Simulation summary

CdZn₄S₅ (space group R3m, #160), ε_[0001] = +0.75%, uniaxial by Stillinger-Weber (force field) => atomic volume 20.8 Å^3/atom
half-Heusler yttrium platinum bismuthide by PBE => atomic volume 25.6 Å^3/atom